{"compound": "La monovacancy on the Si termination of ThSi2-type LaSi2(001)", "system": "ideal cut, lowest-energy termination", "method": "RPBE", "remark": "the same calculation in r2SCAN missed its lab check on pure metals' adatoms; its lowest form is 2 × Si vacancy plus Si on La's site plus Si adatom; a lower path may exist; this ideal face wouldn't be stable in equilibrium", "fast-axis migration energy (faster of two orthogonal surface axes) [eV]": 3.13, "saddle-point energy relative to the unreconstructed defect (along the faster of two perpendicular surface axes) [eV]": 0.57, "barrier height for defect migration along the slower of two perpendicular surface axes [eV]": 3.24, "migration barrier counted from the lowest metastable state on its path (along the slower of two perpendicular surface axes) [eV]": 3.19, "saddle-point energy relative to the unreconstructed defect (along the slower of two perpendicular surface axes) [eV]": 0.68}
{"compound": "amorphous SiO2 with 4.1 × 10¹⁴ F atoms/cm²", "system": "band of the Si-F stretch of F bonded to Si (mixed with the motion of the slab's own bonds; 4 modes per cell), 1.5 nm² cell", "method": "rev-vdW-DF2", "remark": "one small patch, and a learned potential made the glass", "mean length of the bonds involved in the stretch [Å]": 1.586}
{"compound": "bare Ru(0001)", "system": "H2O adsorbed on a full inhibitor layer of bis(dimethylamino)dimethylsilane (bound by SiMe2(NMe2)2 → SiC6H17N2* + ½ H2; 1.9 per nm²), 1.57 nm² cell", "method": "r2SCAN+rVV10", "remark": "the reference surface relaxed to a lower form", "d(H_ads–Ru_surf), shortest [Å]": 2.65, "net Bader charge of the adsorbed molecule [e]": -0.08}
{"compound": "β-Si3N4(0001) with 6.0 NH2 and 6.0 NH per nm²", "system": "band of the twist of NH2 bonded to two Si (mixed with the Mo-N stretch of N bonded to Mo and Si; one mode per cell) at the reacting site before the step N-MoF5* + N2H4 → N-MoF4(NHNH2)* + HF (earlier: MoF6 binds at N-H and loses F as HF; one surface proton had also moved), 1.5 nm² cell", "method": "DFT (PBEsol)", "remark": "not checked against measurements", "out-of-plane IR intensity per cell [km/mol]": 15}
{"compound": "ZnO", "space_group": "P63mc", "system": "threading mixed (a+c) dislocation, Burgers vector 1/3⟨11-23⟩, line along [0001], glide plane (1-100), core structure: 5/7 ring, dipole array with cores 18 Å apart", "method": "DFT (r2SCAN)", "remark": "not checked against measurements", "minimum Zn-O bond length in the core [Å]": 1.90, "maximum Zn–O bond length at the dislocation core [Å]": 2.09}
{"compound": "amorphous In-Ga-Zn oxide (In:Ga:Zn = 5:1:3)", "system": "O atom (bonded to 4 In; to 3 In and 1 Zn without the defect; 2.59 Å from the defect) at an O vacancy holding two H (charge 0; as two H on metals; the missing O was bonded to 3 In and 1 Zn; nearest metals In at 2.0 Å, In at 2.5 Å, Zn at 2.5 Å, In at 2.7 Å and In at 2.8 Å)", "method": "DFT (r2SCAN)", "remark": "not checked against measurements; a learned potential made the glass; includes a lasting rearrangement of the glass; with the core hole its sign may differ", "initial-state ΔBE(O 1s) vs. the O mean in the defect-free film [eV]": 0.03, "O 1s binding energy shift in the initial-state approximation, relative to the same atom without the defect [eV]": -0.16}
{"compound": "clean MgO(100) surface", "system": "etch step PF3(g) → F (on 2 Mg) + PF2 (on 2 Mg and 1 O) (PF3 breaking its P-F bond), 1.41 nm² cell", "method": "HSE06-D3(BJ)//r2SCAN+rVV10", "remark": "the product is barely a minimum", "calculated energy gap Eg of the thin slab with its surface states after reaction, before product desorption [eV]": 4.81}
{"compound": "bare Mo(110) slab", "system": "bis(tert-butylimido)bis(dimethylamido)molybdenum adsorbed on a full inhibitor layer of bis(dimethylamino)dimethylsilane (bound by SiMe2(NMe2)2 → SiC6H17N2* + ½ H2; 2.0 per nm²), 1.54 nm² cell, gas at 10 Pa", "method": "transition-state theory on rev-vdW-DF2//r2SCAN+rVV10", "remark": "not checked against measurements; with estimated vibrations", "log10 θ_mol,eq (fractional, non-reactive) at 250 °C": -10.4}
{"compound": "elementary step SiH2OCH(CH2N(CH3)2)(CH3)* → SiHOCH(CH2N(CH3)2)(CH3)* + H* on the (111) surface of copper", "method": "harmonic transition-state theory on rev-vdW-DF2", "remark": "this method missed its lab check on barriers", "log10(k1/s⁻¹), forward step, T = 200 °C": 11.9, "log10(k1/s⁻¹), forward step, T = 300 °C": 12.2, "log10(k1/s⁻¹), forward step, T = 400 °C": 12.3, "log10 of the site-normalized backward rate constant in s⁻¹ at unit coverages, 300 °C": 11.4}
{"compound": "4H-SiC(0001) with a single hydrogen atom chemisorbed on each first-layer Si atom", "system": "etch step (*C)3SiH + H2O(g) → (*C)3Si(OH) + H2(g) (H2O replacing H), 0.98 nm² cell", "method": "r2SCAN+rVV10", "remark": "this method missed its lab check on barriers; on the hexagonally stacked one of this polytype's two terraces", "ΔE‡ relative to the adsorbed reactants [eV]": 1.62, "TS energy relative to isolated reactants [eV]": 1.51, "backward barrier from the surface-bound products [eV]": 2.52}
{"compound": "short-circuited Pt(111)/wurtzite AlN(0001)/Pt(111) capacitor", "system": "10 cation planes thick, fcc Pt strained to fit the film, abrupt single-domain model, planes counted from the interface that the polarization points away from", "method": "r2SCAN+rVV10", "remark": "not checked against measurements; an electrode reconstructed", "out-of-plane polar offset Δz(cation–anion) at cation plane 1 [Å]": 0.51, "out-of-plane polar offset Δz(cation–anion) at cation plane 2 [Å]": 0.59, "out-of-plane polar offset Δz(cation–anion) at cation plane 3 [Å]": 0.59, "out-of-plane polar offset Δz(cation–anion) at cation plane 4 [Å]": 0.59, "out-of-plane polar offset Δz(cation–anion) at cation plane 5 [Å]": 0.59, "out-of-plane polar offset Δz(cation–anion) at cation plane 6 [Å]": 0.59}
{"compound": "amorphous HfO2 with 6.7 OH per nm²", "system": "C atom (bonded to 3 F and C) of intact adsorbed CF3COOH, coverage 0.84 per nm²", "method": "HSE06 ΔSCF on r2SCAN+rVV10 geometries", "remark": "its lab check passed, but had no case like this; one small patch, and a learned potential made the glass; at best metastable, as a reacted form is lower; a bond of the surface opens", "C 1s binding energy (referenced to the vacuum level of the adsorbate-free surface, calibrated to one measured line) [eV]": 296.90}